{"formula": "SrCuBi", "sg": "P63/mmc", "xc": "r2SCAN+rVV10", "average volume per atom [Å^3/atom]": 27.1}
{"formula": "Pb(OH)₂", "sg": "#11", "xc": "r2SCAN+rVV10", "average volume per atom [Å^3/atom]": 11.7}
{"formula": "SnF₄", "sg": "#139", "xc": "optB86b-vdW", "mass density [g/cm3]": 4.83, "energy relative to competing phases [meV atom⁻¹]": -449, "lab value": "density = 4.78 g/cm³ (tetragonal)"}
{"formula": "scheelite-type HfSiO4", "sg": "I41/a", "xc": "DFT (LDA)", "net spin moment [Bohr magnetons per atom]": 0.00}
{"formula": "Li₁₁Ta₃O₁₂F₂", "sg": "#12", "xc": "r2SCAN+rVV10", "net spin moment [Bohr magnetons per atom]": 0.00}
{"formula": "Be₂SiO₄", "sg": "#14", "case": "V_Si×, Si-rich", "xc": "DFT-r2SCAN", "formation energy E_f [eV]": 14.40}
{"formula": "4H-SiC, doped with 10^17.9 cm⁻³ Al, grown at 2200 °C with anion share 0.8", "xc": "r2SCAN", "base-10 logarithm of the hole concentration per cm³": 17.38, "log₁₀ of the concentration of compensating charges in cm⁻³": 13.98, "common logarithm of the solubility per cubic centimeter": 20.62, "solute supersaturation Δμ [eV]": -2.01}
{"formula": "defect structure 270135 in CdTe (Δn_Cl = +2, Δn_Te = −3, q = +2)", "xc": "PBEsol", "energy relative to the initial configuration [eV]": -0.44}
{"formula": "LaNiSi", "sg": "#129", "xc": "r2SCAN+rVV10", "formation enthalpy [eV per atom]": -0.73}
{"formula": "Pt/Co₂/Pd₁ stack under −2.5% strain", "xc": "DFT-PBEsol", "elastic energy E_el of the magnetic film plus cap [J m-2]": 1.20}
{"formula": "GaN: GaN with 1 C, 1 Ga and 1 O added, and 2 N removed, in charge state +1, structure 4f2deb", "xc": "PBEsol", "energy relative to the initial configuration [eV]": -0.04}
{"formula": "BaSnOI₂", "sg": "#12", "xc": "r2SCAN+rVV10", "formation enthalpy [eV per atom]": -1.75}
{"formula": "PbU2O7", "sg": "R-3m", "xc": "DFT-r2SCAN", "formation enthalpy [eV per atom]": -2.85}
{"formula": "Pb2Cd3Cl2F8", "sg": "I4/mmm", "xc": "r2SCAN+rVV10", "formation enthalpy [eV per atom]": -2.34}
{"formula": "Σ3(112) V boundary containing S solute", "xc": "DFT-PBE", "excess energy per unit grain boundary area [J m-2]": 0.028, "grain boundary segregation energy [eV per solute]": -0.306, "segregation energy of the most weakly bound segregant [eV]": -0.306, "e_GB [angstrom]": 0.483}
{"formula": "Na₃VO₄", "sg": "#114", "xc": "DFT-HSE06", "computed band gap [eV]": 5.21}